| Formula | Space group | Method | Remark | ΔH_mix relative to Ba2UNiO6 (Fm-3m) and Sr2UNiO6 (Fm-3m) [meV atom⁻¹] |
|---|---|---|---|---|
| BaSrUNiO6 | F-43m | r²SCAN | doubtful: the cell and its end members may not have kept one structure | 4.843 |